Computed values

SCAN+rVV10 run on Si₃Ge in Fm3̄m (remark: doubtful: the k-mesh, or the interpolation on it, may be too coarse) finished: DOS near EF (about ±0.2 eV) = 0.440 states/eV per atom, average band velocity magnitude at EF = 15.29 10⁵ m/s
DFT-r2SCAN run on YPt₄In in F4̄3m finished: DOS near EF (about ±0.2 eV) = 0.534 states/eV per atom, Drude ħω_p (rms average over x, y and z) = 3.642 eV, directionally averaged resistivity–mean free path product = 15.27 10⁻¹⁶ Ω m²
vdW-DF-cx run on Zr₃Ti₂Zn in P4/mmm finished: DOS near EF (about ±0.2 eV) = 1.327 states/eV per atom
r2SCAN+rVV10 run on Ge₅Sn₃ in R3m finished: DOS near EF (about ±0.2 eV) = 0.043 states/eV per atom